Calculated properties

Crystal	Case	Functional	Remark	Thermodynamic threshold energy at 0 K [eV]
gas-phase dissociative electron attachment e⁻ + Mg(EtCp)(NH2) → Mg(NH2)⁻ + EtCp	-	B2GP-PLYP-D3(BJ)//ωB97X-D3(BJ)	not checked against measurements	2.55
gas-phase dissociative electron attachment e⁻ + NbO(OH)(OiPr)2 → NbO(OiPr)2 + OH⁻	-	r2SCAN-D4//ωB97X-D3(BJ)	not checked against measurements	3.46
the gas-phase dissociative ionization e⁻ + Zr(NH2)3(NMe2) → Zr(NH2)2(NMe2) + NH2⁺ + 2 e⁻	-	CCSD(T)//ωB97X-D3(BJ)	not checked against measurements	15.36
the gas-phase dissociative ionization e⁻ + Se(NH2)(NEt2) → Se(NH2)⁺ + NEt2 + 2 e⁻	-	r2SCAN-D4//ωB97X-D3(BJ)	not checked against measurements	10.29
gas-phase dissociative ionization e⁻ + NbCl5(OMe2) → NbCl5⁺ + Me2O + 2 e⁻	-	PBE0-D3(BJ)//ωB97X-D3(BJ)	not checked against measurements	10.73
the gas-phase dissociative ionization e⁻ + BMe2(SiMe3) → BMe2⁺ + SiMe3 + 2 e⁻	-	B2GP-PLYP-D3(BJ)//ωB97X-D3(BJ)	not checked against measurements	9.56
gas-phase dissociative ionization e⁻ + Nb(SiMe3)F4 → Nb(SiMe3)F3 + F⁺ + 2 e⁻	-	r2SCAN-D4//ωB97X-D3(BJ)	not checked against measurements	23.07
gas-phase dissociative ionization e⁻ + NbPhF4 → NbPhF3⁺ + F + 2 e⁻	-	ωB97M-V//ωB97X-D3(BJ)	not checked against measurements	12.48
the gas-phase dissociative ionization e⁻ + InMe2(NMe3) → InMe(NMe3)⁺ + CH3 + 2 e⁻	-	CCSD(T)//ωB97X-D3(BJ)	not checked against measurements	7.72
gas-phase dissociative electron attachment e⁻ + La(SiMe3)Cl2 → La(SiMe3)Cl + Cl⁻	-	r2SCAN-D4//ωB97X-D3(BJ)	not checked against measurements	1.87
gas-phase dissociative ionization e⁻ + Rh(iPr-amd)(C2H4) → Rh(iPr-amd)⁺ + C2H4 + 2 e⁻	iPr-amd: N,N'-diisopropylacetamidinato	PBE0-D3(BJ)//ωB97X-D3(BJ)	not checked against measurements	7.97
gas-phase dissociative ionization e⁻ + Zr(SiMe3)(OMe)3 → Zr(SiMe3)(OMe)2⁺ (rearranged) + OCH3 + 2 e⁻	-	PBE0-D3(BJ)//ωB97X-D3(BJ)	not checked against measurements	10.30
the gas-phase dissociative ionization e⁻ + Zr(NMe2)3(O2CH) → Zr(NMe2)3 + O2CH⁺ (rearranged) + 2 e⁻	-	ωB97M-V//ωB97X-D3(BJ)	not checked against measurements	13.23
gas-phase dissociative electron attachment e⁻ + HfCpBr2 → HfBr2 + Cp⁻	-	CCSD(T)//ωB97X-D3(BJ)	not checked against measurements	2.89
gas-phase dissociative ionization e⁻ + ScCl2(OtBu) → ScCl(OtBu) + Cl⁺ + 2 e⁻	-	B2GP-PLYP-D3(BJ)//ωB97X-D3(BJ)	not checked against measurements	18.17
gas-phase dissociative electron attachment e⁻ + Hf(CF3)(NMe2)3 → Hf(CF3)(NMe2)2⁻ + NMe2	-	ωB97M-V//ωB97X-D3(BJ)	not checked against measurements	3.86
electron-impact ion-pair formation from gas-phase InCl$_2$(NiPr$_2$) yielding InCl$_2$⁻ and rearranged NiPr$_2$⁺	-	PBE0-D3(BJ)//ωB97X-D3(BJ)	not checked against measurements	3.71
the gas-phase ion-pair formation e⁻ + Me2NNH2 → NMe2⁺ (rearranged) + NH2⁻ + e⁻	parent molecule: 1,1-dimethylhydrazine	PBE0-D3(BJ)//ωB97X-D3(BJ)	not checked against measurements	7.83
gas-phase dissociative ionization e⁻ + Hf(SMe)4 → Hf(SMe)3 + SMe⁺ (rearranged) + 2 e⁻	-	B2GP-PLYP-D3(BJ)//ωB97X-D3(BJ)	not checked against measurements	12.04
gas-phase dissociative electron attachment e⁻ + NbCl4(NEtMe) → NbCl4 + NEtMe⁻	-	r2SCAN-D4//ωB97X-D3(BJ)	not checked against measurements	1.96
gas-phase dissociative electron attachment e⁻ + InCl$_2$(hmds) → InCl$_2$⁻ + hmds	hmds: bis(trimethylsilyl)amido	r2SCAN-D4//ωB97X-D3(BJ)	not checked against measurements	-0.14
gas-phase dissociative ionization e⁻ + Hf(OMe)4(PMe3) → Hf(OMe)3(PMe3)⁺ + OCH3 + 2 e⁻	-	r2SCAN-D4//ωB97X-D3(BJ)	not checked against measurements	8.69
gas-phase ion-pair formation e⁻ + TiCl4(NCMe) → TiCl3(NCMe)⁺ + Cl⁻ + e⁻	NCMe: acetonitrile	CCSD(T)//ωB97X-D3(BJ)	not checked against measurements; some of this molecule's thresholds have a large triples correction	6.67
gas-phase ion-pair formation e⁻ + SnCl2(OEt) → SnCl(OEt)⁺ + Cl⁻ + e⁻	-	CCSD(T)//ωB97X-D3(BJ)	not checked against measurements	7.58